DFT results

r2SCAN meta-GGA predicts that Hf3ZrN4 [P63/mmc] has a net magnetization of 0.00 μ_B/atom.
r²SCANh predicts that Li2MnWO6 [R3, #146] has an atomic volume of 9.3 Å3/atom.
r²SCAN+U gives Mo<sub>13</sub>O<sub>33</sub> [P1] a theoretical density of 4.77 g/cm^3 and a decomposition energy (negative if stable) of 45 meV per atom.
the RPA on formation and cohesion (on r²SCAN's orbitals) gives Ca3Al2Ge2 [Immm] a cohesive energy in the random-phase approximation of 3.24 eV per atom and an ACFDT-RPA formation energy of -0.547 eV per atom.
r2SCAN meta-GGA gives RaMn<sub>2</sub>Sb<sub>2</sub> [I4/mmm] a shear modulus of 22 GPa and a Young's modulus E of 56 GPa.
HSE06 hybrid DFT predicts that Mn<sub>2</sub>Ti<sub>3</sub>Sn(PO<sub>4</sub>)<sub>6</sub> [R3] has an atomic volume of 12.6 Å3/atom.
r2SCAN meta-GGA gives VPt8 [I4/mmm] (remark: the magnetic order is undecided) a largest local moment of 0.58 μ_B, a saturation magnetic polarisation J<sub>s</sub> of 0.01 T, an unsigned degree of spin polarisation at E<sub>F</sub> of 13 % and a min(E<sub>non</sub>-FM) − E<sub>FM</sub> of 2 meV per magnetic atom.
HSE06 hybrid DFT gives CuAuAl2S4 [I-42m] an enthalpy of formation of -0.82 eV per atom.
r²SCAN+DMFT at 600 K with a fixed double counting, paramagnetic predicts that Ti<sub>10</sub>Si<sub>3</sub>As<sub>3</sub> [P-62m] has a DMFT-calculated electronic gap of the paramagnet of 0.0 eV, a DMFT mass enhancement 1/Z of 1.20, a DMFT-calculated electronic heat capacity coefficient per f.u. of 27.3 mJ/(mol K²), a max. local √⟨m_z²⟩ (DMFT) of 1.61 μ_B and a largest long-time local moment (z component, paramagnetic DMFT) of 0.15 μ_B.
r2SCAN meta-GGA gives V<sub>4</sub>Si<sub>2</sub>C [Pbam] a theoretical energy gap of 0.00 eV.
PBEsol+DMFT at 600 K with a fixed double counting, paramagnetic gives Sc<sub>5</sub>Ni<sub>2</sub>Bi [I4/mcm] a DMFT-calculated electronic gap of the paramagnet of 0.0 eV, a DMFT mass enhancement 1/Z of 1.02, a DMFT-calculated electronic heat capacity coefficient per f.u. of 28.3 mJ/(mol K²), a max. local √⟨m_z²⟩ (DMFT) of 1.02 μ_B and a largest long-time local moment (z component, paramagnetic DMFT) of 0.04 μ_B.
r²SCAN+rVV10 gives the (10-13) facet of In<sub>2</sub>TeSe [P-6m2] a γ<sub>surf</sub> of 0.52 J m⁻².
r2SCAN meta-GGA gives Cu<sub>2</sub>SiS<sub>3</sub> [Cmc2<sub>1</sub>] an enthalpy of formation of -0.55 eV per atom.
r2SCAN meta-GGA gives LiAl5S8 [P-42m] a bulk modulus B<sub>0</sub> of 40 GPa.
AFQMC on cohesion (with the RPA's size correction) predicts that Cs<sub>3</sub>TlF<sub>6</sub> [I4/mmm] has an atomisation energy per atom calculated with AFQMC of 3.51 eV per atom and a correlation share of E<sub>coh</sub> of 35 %.
r2SCAN meta-GGA gives GaAl<sub>2</sub>P<sub>3</sub> [Cc] a theoretical density of 2.93 g/cm^3, a decomposition energy (negative if stable) of 3 meV per atom and a cohesive energy E<sub>c</sub> of 4.03 eV per atom.
r²SCAN+U+rVV10 gives Mn<sub>3</sub>(SeO<sub>3</sub>)<sub>4</sub> [P-1] a shear modulus of 16 GPa and a Young's modulus E of 41 GPa.
r2SCAN meta-GGA gives RuAs [Pnma] a largest local moment of 0.32 μ_B, a saturation magnetic polarisation J<sub>s</sub> of 0.00 T, an unsigned degree of spin polarisation at E<sub>F</sub> of 0.00 % and a min(E<sub>non</sub>-FM) − E<sub>FM</sub> of -13 meV per magnetic atom.
r2SCAN meta-GGA predicts that KSmO<sub>2</sub> [R-3m] has a bulk modulus B<sub>0</sub> of 83 GPa.
r²SCAN+rVV10 gives SnGeSe2 [Pmc21] a shear modulus of 21 GPa and a Young's modulus E of 50 GPa.
r2SCAN meta-GGA predicts that the (10-11) facet of CsMgH<sub>3</sub> [R-3m] has a γ<sub>surf</sub> of 0.27 J m⁻².
r²SCAN+rVV10 predicts that the (101) facet of CaPtSb [Pnma] has a γ<sub>surf</sub> of 0.95 J m⁻².
r2SCAN meta-GGA predicts that the (0001) facet of Al<sub>2</sub>Se<sub>3</sub> [R-3c] has a γ<sub>surf</sub> of 0.16 J m⁻².
r²SCAN+rVV10 gives MgGaAlSe4 [I-4] an enthalpy of formation of -1.04 eV per atom.